Simulation summary

[PET-OMat-S+D3(BJ) (machine-learned potential)] Sn2PtS6 (No. 164), Va(Pt)[0], relative to the pure elements, supercell of 36 atoms: ΔE_f = 3.8 eV
[PBE] Ge2SiC3 (Cm): incompressibility = 172 GPa